At the hybrid DFT (HSE06) level, InAl2P2Sb in Cm shows an orientationally averaged effective hole mass (harmonic average) of 0.229 m₀.
At the DFT (PBEsol) level, ordered Ba0.5Sr0.5O2 in Pmmn (superlattice period 2 + 2) shows an orientationally averaged effective hole mass (harmonic average) of 0.994 m₀.